Relaxed structures from a DFT study of Re on In's site in InAl7N8 (Cm)

They can include metastable forms and reference structures, such as a clean host or a free molecule. Learned potentials proposed many of the starting structures, and made any amorphous part.

A periodic cell (Al28In3N32Re, charge +4), relaxed in r2SCAN:
64
Lattice="-5.0701 6.3149 5.4776 5.0701 6.3149 -5.4776 -5.1002 6.3149 -5.4806" pbc="T T T"
Al 0.01 11.062 -8.115
N -0.72 9.501 -7.469
Al -2.6 9.49 -7.32
Al -2.526 12.63 -7.297
N -0.596 12.63 -7.283
Al -2.6 15.77 -7.321
N -3.28 6.315 -5.473
Al -0.072 6.315 -5.458
N 1.89 6.315 -5.452
Re 5.052 6.315 -5.461
N 2.121 9.448 -5.461
Al -5.065 9.549 -5.515
N -3.158 9.485 -5.461
In -0.015 9.484 -5.49
In -5.091 12.63 -5.475
N -2.98 12.63 -5.476
Al -5.065 15.71 -5.515
N -3.158 15.775 -5.462
N -5.675 7.823 -4.585
N -5.675 17.436 -4.585
N -0.714 7.776 -4.492
Al 2.422 7.879 -4.528
Al -2.554 7.995 -4.471
N -5.745 10.904 -4.467
Al -2.541 11.08 -4.518
Al -2.541 14.179 -4.518
N -5.745 14.355 -4.467
N -0.66 11.177 -4.425
N -3.186 4.714 -2.707
Al -0.027 4.776 -2.737
N 1.906 4.759 -2.733
N -3.186 7.916 -2.707
Al -0.027 7.853 -2.737
N 1.906 7.871 -2.733
Al -5.098 11.019 -2.729
N -3.167 11.047 -2.702
Al 0.038 10.976 -2.742
Al -5.098 14.24 -2.729
N -3.167 14.213 -2.702
Al -5.06 7.883 -2.638
N -0.71 6.315 -1.956
N -5.79 9.444 -1.991
Al -7.579 12.63 -1.945
Al -2.498 3.144 -1.815
N -0.577 3.169 -1.822
Al -2.583 6.315 -1.812
Al -2.498 9.485 -1.814
N -0.577 9.461 -1.822
N -5.694 12.63 -1.819
Al -2.726 12.63 -1.81
N -0.619 12.63 -1.718
N -3.135 6.315 0.032
In -5.085 9.46 -0.013
N -2.95 9.496 0.016
Al -5.079 6.315 0.065
Al -2.522 4.727 0.939
Al -2.522 7.903 0.939
Al -2.648 11.066 0.95
Al -7.624 10.949 1.007
N -5.784 11.168 0.986
N -5.73 7.768 1.052
Al -5.032 7.969 2.736
N -3.158 4.744 2.766
N -3.158 7.886 2.766

A periodic cell (Al28In3N32Re, charge +2, atomic moments summing to 1.8 μB), relaxed in r2SCAN:
64
Lattice="-5.0701 6.3149 5.4776 5.0701 6.3149 -5.4776 -5.1002 6.3149 -5.4806" pbc="T T T"
Al -0.004 11.052 -8.166
N -0.725 9.493 -7.461
Al -2.611 9.483 -7.315
Al -2.519 12.63 -7.303
N -0.591 12.63 -7.29
Al -2.61 15.777 -7.315
N -3.183 6.315 -5.465
Al -0.045 6.315 -5.45
N 1.928 6.315 -5.452
Re 5.018 6.315 -5.475
Al -5.083 9.504 -5.482
N -3.158 9.481 -5.458
In -0.013 9.479 -5.487
N 2.114 9.459 -5.464
In -5.089 12.63 -5.48
N -2.976 12.63 -5.476
Al -5.083 15.755 -5.482
N -3.158 15.778 -5.458
Al -0.02 12.63 -5.426
N -0.702 7.776 -4.486
N -5.7 7.9 -4.537
Al -2.572 7.925 -4.509
Al 2.493 7.891 -4.524
N -5.747 10.916 -4.468
Al -2.544 11.065 -4.521
Al -2.544 14.195 -4.521
N -5.747 14.343 -4.468
N -5.7 17.359 -4.536
N -0.663 11.172 -4.438
N -3.182 4.716 -2.709
Al -0.026 4.765 -2.736
N 1.903 4.757 -2.729
Al -5.074 7.892 -2.688
N -3.182 7.914 -2.709
Al -0.026 7.864 -2.736
N 1.903 7.873 -2.728
Al -5.103 11.028 -2.724
N -3.177 11.043 -2.706
Al 0.016 11.024 -2.725
Al -5.103 14.231 -2.724
N -3.177 14.216 -2.706
N -0.712 6.315 -1.959
N -5.795 9.451 -1.983
Al -7.606 12.63 -1.858
Al -2.499 3.153 -1.821
N -0.576 3.163 -1.82
Al -2.593 6.315 -1.819
Al -2.499 9.477 -1.821
N -0.575 9.466 -1.82
N -5.691 12.63 -1.81
Al -2.649 12.629 -1.823
N -0.661 12.63 -1.823
N -3.141 6.315 0.031
In -5.083 9.466 -0.01
N -2.956 9.485 0.013
Al -2.526 4.731 0.95
N -5.733 7.772 1.039
Al -2.526 7.898 0.95
Al -7.642 11.02 0.969
Al -2.577 11.054 0.954
N -5.772 11.169 0.992
N -3.163 4.749 2.767
Al -5.054 7.921 2.752
N -3.163 7.881 2.767

A periodic cell (Al28In3N32Re), relaxed in r2SCAN with forces of up to 0.12 eV/Å left:
64
Lattice="-5.0701 6.3149 5.4776 5.0701 6.3149 -5.4776 -5.1002 6.3149 -5.4806" pbc="T T T"
Al 0.013 11.036 -8.185
N -0.719 9.483 -7.442
Al -2.603 9.483 -7.314
Al -2.504 12.629 -7.317
N -0.578 12.63 -7.295
Al -2.604 15.776 -7.314
N -3.258 6.315 -5.455
N 1.963 6.315 -5.465
Re 4.661 6.314 -5.472
Al -5.063 9.488 -5.461
N -3.14 9.492 -5.463
In -0.006 9.454 -5.475
N 2.114 9.464 -5.467
In -5.065 12.63 -5.486
N -2.952 12.63 -5.477
Al -5.063 15.772 -5.461
N -3.14 15.768 -5.463
Al -0.036 6.315 -5.448
N -0.719 7.766 -4.479
Al -2.631 7.863 -4.542
Al 2.583 7.9 -4.519
N -5.692 8.027 -4.464
N -5.738 10.935 -4.476
Al -2.526 11.054 -4.522
N -0.647 11.16 -4.454
Al -2.527 14.205 -4.522
N -5.738 14.324 -4.476
N -5.692 17.231 -4.463
N -3.164 4.715 -2.694
Al -0.026 4.759 -2.742
N 1.901 4.759 -2.728
Al -5.057 7.909 -2.708
N -3.164 7.915 -2.695
Al -0.026 7.87 -2.742
N 1.901 7.871 -2.728
Al -5.113 11.034 -2.723
N -3.189 11.035 -2.716
Al 0.025 11.056 -2.718
Al -5.113 14.225 -2.722
N -3.19 14.224 -2.716
N -0.703 6.315 -1.958
N -5.789 9.461 -1.964
N -0.701 12.63 -1.967
Al -2.6 12.63 -1.852
Al -2.49 3.15 -1.821
N -0.566 3.158 -1.818
Al -2.587 6.315 -1.821
Al -2.49 9.479 -1.821
N -0.566 9.472 -1.819
Al -7.668 12.63 -1.779
N -5.706 12.63 -1.803
Al -5.086 6.315 0.046
N -3.136 6.315 0.031
In -5.076 9.49 0.002
N -2.956 9.481 0.011
Al -7.702 11.082 0.936
Al -2.518 4.731 0.953
N -5.718 7.784 1.024
Al -2.518 7.899 0.952
Al -2.487 11.045 0.958
N -5.79 11.179 0.998
N -3.15 4.743 2.762
Al -5.045 7.889 2.76
N -3.15 7.887 2.761

A periodic cell (Al28In3N32Re, atomic moments summing to 1.6 μB), relaxed in r2SCAN with forces of up to 0.12 eV/Å left:
64
Lattice="-5.0701 6.3149 5.4776 5.0701 6.3149 -5.4776 -5.1002 6.3149 -5.4806" pbc="T T T"
Al -0.038 11.083 -8.229
N -0.721 9.503 -7.463
Al -2.606 9.501 -7.323
Al -2.514 12.64 -7.293
N -0.592 12.635 -7.251
Al -2.619 15.789 -7.3
N -3.01 6.315 -5.463
Al -0.063 6.32 -5.453
N 1.873 6.324 -5.456
N -3.142 9.497 -5.461
In -0.004 9.483 -5.502
N 2.115 9.456 -5.458
In -5.093 12.625 -5.48
N -2.977 12.642 -5.464
N -3.158 15.79 -5.448
Al -5.113 15.865 -5.448
N -0.684 7.794 -4.473
N -5.754 7.889 -4.47
Al -2.556 7.93 -4.526
Al 2.519 7.865 -4.515
N -5.739 10.896 -4.491
Al -2.546 11.067 -4.524
N -0.662 11.165 -4.451
Al -2.537 14.211 -4.51
N -5.733 14.355 -4.493
N -5.726 17.391 -4.508
N -3.194 4.726 -2.705
Al -0.024 4.774 -2.737
N 1.897 4.779 -2.722
Al -5.108 7.878 -2.709
N -3.193 7.919 -2.717
Al -0.025 7.879 -2.723
N 1.891 7.882 -2.709
Al -5.113 11.019 -2.742
N -3.198 11.037 -2.719
Al -0.012 11.03 -2.721
Al -5.108 14.248 -2.744
N -3.189 14.228 -2.704
N -0.721 6.325 -1.961
N -5.802 9.457 -1.968
N -0.752 12.595 -1.935
Al -7.6 12.667 -1.853
Al -2.504 3.167 -1.822
N -0.597 3.198 -1.836
Al -2.605 6.32 -1.827
Al -2.505 9.483 -1.828
N -0.586 9.468 -1.821
N -5.679 12.636 -1.84
Al -2.669 12.625 -1.816
Al 0.003 3.068 -0.004
N -3.134 6.322 0.032
In -5.071 9.472 0.005
N -2.951 9.507 0.003
Al -5.091 6.326 0.069
Al -2.509 7.924 0.934
Al -2.504 11.097 0.947
Al -2.516 4.727 0.95
Al -7.645 11.038 0.968
N -5.767 11.17 0.999
N -5.721 7.789 1.059
N -3.134 7.913 2.73
N -3.171 4.764 2.77
Al -5.05 7.899 2.825
Re -4.939 6.479 5.258

A periodic cell (Al28In3N32Re, charge -4, atomic moments summing to 1.2 μB), relaxed in r2SCAN with forces of up to 0.36 eV/Å left:
64
Lattice="-5.0701 6.3149 5.4776 5.0701 6.3149 -5.4776 -5.1002 6.3149 -5.4806" pbc="T T T"
Al -0.03 11.121 -8.294
N -0.712 9.522 -7.459
Al -2.595 9.499 -7.331
Al -2.51 12.629 -7.288
Al -2.594 15.76 -7.331
N -0.589 12.63 -7.227
Al -0.354 6.315 -5.463
Al -5.064 9.244 -5.48
N 2.069 9.431 -5.497
N -3.095 9.543 -5.461
In -0.041 9.523 -5.465
In -5.081 12.632 -5.465
N -2.961 12.628 -5.45
N -3.09 15.713 -5.462
Al -5.06 16.024 -5.482
N 1.681 6.315 -5.447
Al 2.472 7.821 -4.556
N -5.874 7.887 -4.483
Al -2.628 7.892 -4.547
N -5.711 10.857 -4.549
Al -2.503 11.074 -4.48
Al -2.503 14.183 -4.48
N -5.711 14.406 -4.549
N -5.88 17.373 -4.48
N -0.696 7.86 -4.419
N -0.623 11.194 -4.354
Al -5.1 7.824 -2.816
Al -5.138 10.999 -2.777
Al -5.138 14.261 -2.778
N -3.176 4.697 -2.675
Al -0.038 4.728 -2.705
N 1.87 4.778 -2.696
N -3.176 7.931 -2.676
Al -0.036 7.902 -2.704
N 1.872 7.851 -2.697
N -3.238 11.023 -2.722
N -3.238 14.236 -2.723
Al 0.04 11.176 -2.474
N -0.716 6.315 -1.952
N -5.781 9.422 -1.983
N -5.687 12.63 -1.964
Al -7.707 12.629 -1.898
Al -2.502 3.128 -1.827
N -0.595 3.153 -1.807
Al -2.603 6.314 -1.839
Al -2.503 9.501 -1.826
N -0.596 9.476 -1.807
Al -2.734 12.63 -1.767
N -0.93 12.631 -1.841
Re -9.649 12.625 -0.061
N -7.57 12.632 -0.055
N -3.108 6.315 0.024
In -5.114 9.421 0.012
N -3.003 9.513 -0.02
Al -5.073 6.314 0.11
Al -2.488 4.67 0.899
Al -2.488 7.96 0.899
Al -7.703 11.054 0.929
Al -2.603 11.123 0.923
N -5.693 7.75 1.122
N -5.768 11.085 1.058
N -3.101 4.678 2.663
N -3.103 7.951 2.664
Al -5.032 7.769 2.998

A periodic cell (Al28In3N32Re, charge -3, atomic moments summing to 0.6 μB), relaxed in r2SCAN with forces of up to 0.21 eV/Å left:
64
Lattice="-5.0701 6.3149 5.4776 5.0701 6.3149 -5.4776 -5.1002 6.3149 -5.4806" pbc="T T T"
Al -0.048 11.106 -8.281
N -0.719 9.512 -7.46
Al -2.604 9.496 -7.325
Al -2.519 12.629 -7.294
Al -2.602 15.763 -7.326
N -0.597 12.63 -7.234
Al -0.295 6.315 -5.456
N 1.713 6.315 -5.451
Al -5.077 9.274 -5.465
N 2.07 9.438 -5.487
In -0.04 9.514 -5.47
N -3.108 9.55 -5.463
In -5.092 12.632 -5.468
N -2.972 12.629 -5.457
N -3.104 15.706 -5.464
Al -5.073 15.994 -5.467
Al 2.484 7.825 -4.553
Al -2.623 7.918 -4.557
N -5.856 7.883 -4.493
N -5.723 10.867 -4.528
Al -2.516 11.078 -4.491
Al -2.516 14.18 -4.492
N -5.723 14.396 -4.527
N -5.861 17.378 -4.49
N -0.701 7.849 -4.426
N -0.637 11.191 -4.373
Al -5.117 7.838 -2.805
Al -5.116 11.002 -2.767
Al -5.117 14.258 -2.767
N -3.191 4.698 -2.69
Al -0.038 4.734 -2.707
N 1.87 4.771 -2.702
N -3.191 7.931 -2.69
Al -0.037 7.896 -2.707
N 1.871 7.858 -2.703
N -3.213 11.032 -2.714
N -3.213 14.227 -2.715
Al 0.008 11.141 -2.537
N -0.725 6.315 -1.953
N -5.788 9.432 -1.984
Al -7.627 12.629 -1.92
N -5.675 12.63 -1.941
Al -2.507 3.139 -1.822
N -0.594 3.154 -1.806
Al -2.614 6.315 -1.845
Al -2.507 9.49 -1.821
N -0.595 9.475 -1.806
Al -2.676 12.63 -1.759
N -0.839 12.631 -1.802
N -7.63 12.63 -0.06
N -3.117 6.315 0.024
In -5.112 9.43 0.006
N -3.002 9.506 -0.009
Re -9.627 12.624 -0.029
Al -5.077 6.314 0.096
Al -2.502 4.682 0.912
Al -2.502 7.949 0.912
Al -7.694 11.025 0.92
Al -2.589 11.119 0.926
N -5.708 7.753 1.103
N -5.772 11.095 1.052
N -3.131 4.707 2.693
N -3.134 7.922 2.694
Al -5.065 7.805 2.935

A periodic cell (Al28In3N32Re, charge -3, atomic moments summing to 2.1 μB), relaxed in r2SCAN with forces of up to 0.25 eV/Å left:
64
Lattice="-5.0701 6.3149 5.4776 5.0701 6.3149 -5.4776 -5.1002 6.3149 -5.4806" pbc="T T T"
Al -0.036 11.104 -8.26
N -0.719 9.503 -7.455
Al -2.608 9.489 -7.317
Al -2.52 12.627 -7.288
Al -2.603 15.766 -7.322
N -0.597 12.63 -7.227
Al -0.295 6.315 -5.465
N 1.724 6.316 -5.459
Al -5.085 9.27 -5.458
N 2.073 9.437 -5.478
N -3.122 9.525 -5.46
In -0.041 9.49 -5.47
In -5.091 12.64 -5.459
N -2.973 12.623 -5.452
N -3.102 15.714 -5.467
Al -5.064 16.028 -5.463
Al -2.65 7.869 -4.562
Al 2.474 7.823 -4.54
N -5.87 7.883 -4.462
N -5.723 10.869 -4.527
Al -2.518 11.062 -4.498
Al -2.516 14.187 -4.5
N -5.72 14.41 -4.528
N -0.71 7.834 -4.42
N -0.638 11.178 -4.397
N -5.891 17.382 -4.443
Al -5.105 7.839 -2.79
Al -5.094 11 -2.775
Al -5.094 14.265 -2.776
N -3.181 4.7 -2.669
Al -0.051 4.737 -2.701
N 1.856 4.768 -2.69
N -3.182 7.926 -2.674
Al -0.046 7.894 -2.7
N 1.863 7.857 -2.696
N -3.191 11.029 -2.713
N -3.191 14.229 -2.714
Al 0.002 11.119 -2.581
N -5.785 9.442 -1.987
N -5.636 12.631 -1.965
N -0.725 6.316 -1.941
Al -7.565 12.63 -1.946
N -0.791 12.635 -1.866
Al -2.503 3.141 -1.817
N -0.594 3.147 -1.804
Al -2.61 6.314 -1.829
Al -2.502 9.486 -1.815
N -0.596 9.48 -1.804
Al -2.643 12.63 -1.77
N -7.624 12.636 -0.138
N -3.116 6.317 0.038
In -5.12 9.454 0.002
N -3.005 9.509 -0.001
Re -9.71 12.601 0.018
Al -5.077 6.313 0.089
Al -2.504 4.683 0.917
Al -2.501 7.954 0.918
Al -7.733 11.069 0.906
Al -2.611 11.12 0.943
N -5.707 7.763 1.076
N -5.785 11.111 1.056
N -3.136 4.721 2.703
N -3.141 7.909 2.704
Al -5.073 7.827 2.881

A periodic cell (Al28In3N32Re, charge -1, atomic moments summing to 0.9 μB), relaxed in r2SCAN with forces of up to 0.26 eV/Å left:
64
Lattice="-5.0701 6.3149 5.4776 5.0701 6.3149 -5.4776 -5.1002 6.3149 -5.4806" pbc="T T T"
Al -0.013 11.084 -8.196
N -0.715 9.507 -7.434
Al -2.596 9.483 -7.292
Al -2.486 12.625 -7.28
Al -2.58 15.756 -7.31
N -0.569 12.629 -7.227
N 2.146 9.429 -5.469
In 0.023 9.464 -5.468
In -5.065 12.647 -5.466
N -3.129 15.784 -5.454
Al -5.081 15.927 -5.483
N -3.055 6.325 -5.401
Al -0.084 6.318 -5.444
N 1.862 6.312 -5.442
Al -5.078 9.371 -5.446
N -3.131 9.479 -5.441
N -2.947 12.629 -5.447
N -0.694 7.782 -4.466
Al 2.615 7.843 -4.522
N -5.672 7.884 -4.452
Al -2.591 7.883 -4.501
N -5.706 10.906 -4.503
Al -2.514 11.05 -4.494
Al -2.527 14.215 -4.51
N -5.72 14.382 -4.497
N -5.705 17.405 -4.458
N -0.62 11.15 -4.412
N -3.174 4.718 -2.686
Al -0.009 4.764 -2.721
N 1.914 4.761 -2.705
N 1.921 7.849 -2.712
Al -5.073 7.867 -2.72
N -3.168 7.913 -2.672
Al -0.006 7.852 -2.733
Al -5.129 11.016 -2.739
N -3.209 11.025 -2.703
N -3.218 14.242 -2.716
Al -5.134 14.253 -2.737
Al 0.079 11.014 -2.65
N -0.871 12.673 -2.09
N -5.773 9.443 -1.963
N -0.696 6.309 -1.945
Al -2.491 3.154 -1.824
N -0.574 3.187 -1.823
Al -2.581 6.316 -1.814
N -0.58 9.415 -1.837
Al -2.485 9.471 -1.815
Al -7.711 12.594 -1.781
N -5.705 12.631 -1.83
Al -2.742 12.638 -1.821
Re -0.038 12.57 -0.435
N -3.111 6.314 0.044
In -5.049 9.496 -0.007
N -2.929 9.508 0.025
Al -5.072 6.313 0.086
Al -2.476 4.704 0.93
N -5.705 7.81 1.026
Al -2.491 7.916 0.951
Al -7.654 11.066 0.963
Al -2.491 11.095 0.966
N -5.761 11.165 1.019
N -3.084 4.686 2.71
Al -5.044 7.94 2.767
N -3.138 7.899 2.751

A periodic cell (Al28In3N32Re, charge -1, atomic moments summing to 2.3 μB), relaxed in r2SCAN with forces of up to 0.15 eV/Å left:
64
Lattice="-5.0701 6.3149 5.4776 5.0701 6.3149 -5.4776 -5.1002 6.3149 -5.4806" pbc="T T T"
Al -0.025 11.072 -8.193
N -0.716 9.495 -7.431
Al -2.599 9.484 -7.302
Al -2.498 12.63 -7.285
Al -2.597 15.773 -7.309
N -0.578 12.63 -7.235
Al -0.071 6.314 -5.45
N 1.871 6.314 -5.451
Al -5.093 9.351 -5.463
N 2.125 9.443 -5.467
In 0.01 9.476 -5.466
In -5.076 12.635 -5.471
N -2.958 12.628 -5.454
N -3.126 15.774 -5.45
Al -5.084 15.922 -5.472
N -2.963 6.306 -5.427
N -3.134 9.478 -5.446
N -0.68 7.783 -4.464
N -5.74 7.887 -4.473
Al -2.565 7.898 -4.513
Al 2.568 7.854 -4.521
N -5.718 10.896 -4.502
Al -2.524 11.053 -4.505
Al -2.524 14.206 -4.508
N -5.718 14.372 -4.502
N -0.637 11.157 -4.42
N -5.727 17.371 -4.442
N -3.18 4.716 -2.696
Al -0.013 4.759 -2.719
N 1.905 4.765 -2.704
Al -5.102 7.866 -2.74
N -3.185 7.911 -2.7
Al -0.015 7.867 -2.723
N 1.904 7.862 -2.707
Al -5.118 11.015 -2.745
N -3.202 11.03 -2.711
Al -5.12 14.25 -2.743
N -3.208 14.236 -2.714
Al 0.021 11.061 -2.637
N -0.709 6.313 -1.953
N -5.783 9.448 -1.969
N -0.821 12.661 -2.019
Al -2.496 3.153 -1.822
N -0.585 3.184 -1.825
Al -2.594 6.315 -1.822
N -0.592 9.439 -1.832
Al -2.496 9.475 -1.825
Al -7.647 12.626 -1.824
N -5.685 12.63 -1.842
Al -2.685 12.637 -1.821
N -3.118 6.317 0.036
In -5.054 9.472 -0.007
N -2.937 9.507 0.012
Al -5.079 6.317 0.085
Al -2.493 4.711 0.937
Al -2.49 7.922 0.939
N -5.705 7.798 1.045
Al -7.626 11.034 0.967
Al -2.503 11.094 0.965
N -5.743 11.156 1.015
N -3.123 4.722 2.73
N -3.127 7.906 2.735
Al -5.05 7.899 2.816
Re -4.93 6.268 5.164

A periodic cell (Al28In3N32Re, charge -1, atomic moments summing to 4 μB), relaxed in r2SCAN with forces of up to 0.13 eV/Å left:
64
Lattice="-5.0701 6.3149 5.4776 5.0701 6.3149 -5.4776 -5.1002 6.3149 -5.4806" pbc="T T T"
Al -0.023 11.071 -8.239
N -0.717 9.494 -7.45
Al -2.602 9.48 -7.312
Al -2.502 12.63 -7.297
N -0.583 12.63 -7.266
Al -2.603 15.779 -7.312
N -2.83 6.315 -5.466
N 1.848 6.315 -5.451
Al -5.097 9.403 -5.458
N -3.136 9.485 -5.45
In -0.001 9.492 -5.486
N 2.109 9.46 -5.475
In -5.079 12.63 -5.481
N -2.964 12.63 -5.464
N -3.136 15.775 -5.45
Al -5.097 15.856 -5.458
Al -0.089 6.315 -5.447
Al -0.017 12.63 -5.413
N -0.656 7.805 -4.458
Al -2.539 7.9 -4.52
Al 2.53 7.865 -4.537
N -5.784 7.96 -4.481
N -5.733 10.913 -4.493
Al -2.527 11.058 -4.507
Al -2.528 14.201 -4.507
N -5.733 14.346 -4.493
N -5.784 17.299 -4.482
N -0.646 11.167 -4.429
Al -5.094 7.874 -2.761
N -3.174 4.714 -2.709
Al -0.01 4.749 -2.72
N 1.903 4.762 -2.709
N -3.174 7.916 -2.709
Al -0.01 7.881 -2.72
N 1.903 7.868 -2.709
Al -5.102 11.017 -2.741
N -3.195 11.027 -2.712
Al -0.002 11.091 -2.652
Al -5.102 14.243 -2.741
N -3.195 14.232 -2.712
N -0.708 6.315 -1.961
N -5.788 9.451 -1.972
N -5.658 12.63 -1.855
N -0.794 12.63 -1.936
Al -2.495 3.153 -1.825
N -0.578 3.167 -1.817
Al -2.597 6.315 -1.831
Al -2.495 9.476 -1.824
N -0.578 9.463 -1.817
Al -7.588 12.63 -1.84
Al -2.643 12.63 -1.806
Re -9.967 12.63 -0.063
N -3.13 6.315 0.028
In -5.071 9.452 -0.008
N -2.961 9.485 0.002
Al -2.512 4.718 0.943
Al -2.512 7.912 0.943
Al -2.54 11.08 0.941
N -5.717 7.778 1.048
Al -7.609 11.044 0.958
N -5.726 11.139 1.019
N -3.144 4.744 2.746
N -3.145 7.887 2.746
Al -5.072 7.854 2.826

A periodic cell (Al28In3N32Re, charge +1, atomic moments summing to 0.9 μB), relaxed in r2SCAN with forces of up to 0.15 eV/Å left:
64
Lattice="-5.0701 6.3149 5.4776 5.0701 6.3149 -5.4776 -5.1002 6.3149 -5.4806" pbc="T T T"
Al 0.008 11.047 -8.165
N -0.723 9.489 -7.448
Al -2.608 9.482 -7.307
Al -2.512 12.632 -7.305
N -0.585 12.632 -7.289
Al -2.611 15.779 -7.313
N -3.213 6.319 -5.464
N 1.98 6.312 -5.453
Al -5.075 9.476 -5.459
N -3.15 9.486 -5.457
In -0.009 9.464 -5.479
N 2.114 9.462 -5.467
In -5.078 12.627 -5.479
N -2.965 12.632 -5.473
Al -5.077 15.771 -5.462
N -3.154 15.778 -5.457
Al -0.038 6.316 -5.445
Al -0.019 12.632 -5.431
N -0.708 7.771 -4.479
N -5.692 7.943 -4.5
Al -2.608 7.886 -4.531
Al 2.554 7.906 -4.515
N -5.743 10.921 -4.473
Al -2.537 11.057 -4.524
Al -2.538 14.205 -4.522
N -5.744 14.335 -4.472
N -5.71 17.302 -4.474
N -0.657 11.167 -4.449
N -3.17 4.718 -2.705
Al -0.029 4.764 -2.732
N 1.897 4.757 -2.719
Al -5.064 7.898 -2.713
N -3.17 7.916 -2.701
Al -0.026 7.87 -2.735
N 1.9 7.874 -2.725
Al -5.111 11.029 -2.725
N -3.183 11.04 -2.711
Al 0.024 11.036 -2.731
Al -5.111 14.231 -2.723
N -3.185 14.223 -2.712
N -0.708 6.318 -1.955
N -5.796 9.454 -1.979
N -0.681 12.645 -1.92
Al -2.494 3.156 -1.822
N -0.571 3.162 -1.815
Al -2.59 6.318 -1.82
Al -2.496 9.477 -1.821
N -0.572 9.477 -1.814
Al -7.635 12.627 -1.809
N -5.69 12.63 -1.804
Al -2.637 12.631 -1.848
Re -0.229 12.578 -0.051
N -3.139 6.315 0.031
In -5.084 9.479 -0.012
N -2.959 9.48 0.013
Al -2.521 4.733 0.949
Al -7.67 11.063 0.941
N -5.727 7.783 1.028
Al -2.522 7.895 0.952
Al -2.546 11.033 0.969
N -5.774 11.174 0.997
Al -5.044 7.923 2.745
N -3.156 4.748 2.761
N -3.154 7.885 2.764

A periodic cell (Al28In3N32Re, charge +1, atomic moments summing to 2.6 μB), relaxed in r2SCAN with forces of up to 0.11 eV/Å left:
64
Lattice="-5.0701 6.3149 5.4776 5.0701 6.3149 -5.4776 -5.1002 6.3149 -5.4806" pbc="T T T"
Al -0.014 11.065 -8.172
N -0.725 9.491 -7.45
Al -2.612 9.481 -7.309
Al -2.518 12.63 -7.292
N -0.596 12.629 -7.263
Al -2.612 15.779 -7.308
Al -0.041 6.315 -5.45
N 1.936 6.315 -5.459
Al -5.098 9.453 -5.461
N -3.164 9.472 -5.454
In -0.004 9.464 -5.487
N 2.121 9.452 -5.462
In -5.088 12.629 -5.475
N -2.977 12.629 -5.464
Al -5.098 15.805 -5.459
N -3.163 15.787 -5.454
Al -0.024 12.63 -5.42
N -0.702 7.771 -4.477
N -5.72 7.894 -4.469
Al -2.584 7.899 -4.518
Al 2.523 7.884 -4.509
N -5.742 10.91 -4.473
Al -2.543 11.053 -4.523
N -0.661 11.155 -4.455
Al -2.542 14.206 -4.523
N -5.742 14.349 -4.473
N -5.718 17.365 -4.468
N -3.182 4.718 -2.703
Al -0.03 4.763 -2.728
N 1.894 4.76 -2.717
Al -5.085 7.878 -2.695
N -3.182 7.912 -2.704
Al -0.03 7.868 -2.727
N 1.894 7.87 -2.716
Al -5.106 11.022 -2.727
N -3.183 11.037 -2.711
Al 0.016 11.033 -2.734
Al -5.106 14.237 -2.727
N -3.182 14.223 -2.711
N -0.716 6.315 -1.952
N -5.796 9.453 -1.973
N -0.679 12.63 -1.95
Al -7.606 12.63 -1.85
Al -2.498 3.154 -1.822
N -0.578 3.159 -1.817
Al -2.598 6.315 -1.818
Al -2.498 9.476 -1.822
N -0.578 9.472 -1.816
N -5.682 12.629 -1.819
Al -2.638 12.63 -1.843
Re -0.061 12.632 -0.088
N -3.139 6.315 0.035
In -5.074 9.48 -0.009
N -2.948 9.492 0.015
N -8.209 12.629 -0.012
Al -2.52 4.726 0.949
Al -2.52 7.903 0.949
N -5.731 7.79 1.023
Al -7.654 11.046 0.96
Al -2.545 11.061 0.968
N -5.771 11.174 1
Al -5.053 7.912 2.745
N -3.156 4.745 2.757
N -3.155 7.886 2.756

A periodic cell (Al28In3N32Re, charge +3, atomic moments summing to 0.9 μB), relaxed in r2SCAN:
64
Lattice="-5.0701 6.3149 5.4776 5.0701 6.3149 -5.4776 -5.1002 6.3149 -5.4806" pbc="T T T"
Al -0.002 11.056 -8.146
N -0.722 9.496 -7.467
Al -2.605 9.485 -7.317
Al -2.524 12.63 -7.3
N -0.596 12.63 -7.294
Al -2.605 15.775 -7.317
N -3.231 6.315 -5.452
Al -0.057 6.315 -5.455
Re 5.042 6.315 -5.458
Al -5.069 9.533 -5.507
N -3.152 9.484 -5.46
In -0.014 9.483 -5.489
N 2.12 9.453 -5.459
In -5.091 12.63 -5.48
N -2.978 12.63 -5.476
Al -5.069 15.726 -5.507
N -3.152 15.776 -5.46
N 1.907 6.315 -5.446
N -5.669 7.88 -4.592
N -5.669 17.379 -4.592
N -0.709 7.776 -4.492
Al 2.458 7.883 -4.525
Al -2.563 7.959 -4.482
N -5.745 10.912 -4.47
Al -2.542 11.073 -4.517
Al -2.542 14.186 -4.517
N -5.745 14.348 -4.47
N -0.66 11.177 -4.429
N -3.189 4.713 -2.705
Al -0.026 4.77 -2.741
N 1.907 4.758 -2.731
Al -5.072 7.889 -2.668
N -3.189 7.917 -2.705
Al -0.026 7.86 -2.74
N 1.907 7.872 -2.731
Al -5.1 11.026 -2.727
N -3.174 11.045 -2.703
Al 0.025 11.01 -2.728
Al -5.1 14.233 -2.727
N -3.174 14.215 -2.703
N -0.713 6.315 -1.962
N -5.792 9.448 -1.99
Al -7.598 12.63 -1.886
Al -2.498 3.147 -1.817
N -0.576 3.167 -1.827
Al -2.591 6.315 -1.814
Al -2.498 9.483 -1.817
N -0.576 9.462 -1.827
N -5.695 12.63 -1.812
Al -2.684 12.63 -1.812
N -0.676 12.63 -1.754
N -3.139 6.315 0.032
In -5.084 9.461 -0.011
N -2.95 9.492 0.018
Al -5.085 6.315 0.057
Al -2.523 4.731 0.949
Al -2.524 7.899 0.949
N -5.73 7.768 1.048
Al -7.633 10.985 0.996
Al -2.612 11.062 0.953
N -5.779 11.168 0.986
Al -5.045 7.935 2.75
N -3.162 4.749 2.771
N -3.162 7.88 2.771
